Calculated properties

- monoclinic SrCaZn4P4 (C2/m, No. 12), (010) face, t_film = 4.0 Å: PW91 electron affinity 2.22 eV
- α-CdSO4, (100) face, t_film = 13.0 Å: r2SCAN+rVV10 electron affinity 4.31 eV
- FePS3, neutral phosphorus-site vacancy in a sheet, 30 atoms per supercell: HSEsol electron affinity 4.40 eV
- Cd3SSe2 (Imm2), (100) surface, 4.3 Å film: r²SCAN electron affinity 3.71 eV
- trigonal InGaBAs3 (P3m1, No. 156), (11-20) face, t_film = 5.8 Å: GGA-PBEsol electron affinity 4.27 eV
- monoclinic ZnSnO3 (C2/m, No. 12), (001) face, t_film = 7.6 Å: GGA-PBE electron affinity 5.97 eV
- vacancy-ordered double perovskite Cs2PtBr6, (110) face, t_film = 15.0 Å: BLYP electron affinity 4.80 eV
- zincblende SiGe, (110) face, H-capped slab of thickness 17.6 Å: HSE06@PBE electron affinity 3.33 eV
- 24H-CdI2, 2D form, 2-layer stack: optB88-vdW electron affinity 3.99 eV
- rocksalt NaCl, (001) face, t_film = 8.4 Å: GGA-PBEsol electron affinity 1.68 eV [lab value: NaCl (Fm-3m): electron affinity 0.5 eV (single crystal, from Ag vacuum threshold minus Ag contact barrier, internal photoemission threshold)]
- monoclinic Sn2PtSSe5 (Cm, No. 8), 2D form, 2-layer stack: r²SCAN (remark: doubtful) electron affinity 5.06 eV
- orthorhombic GeSi5 (Imm2, No. 44), (010) face, H-capped slab of thickness 5.8 Å: DFT-LDA electron affinity 3.46 eV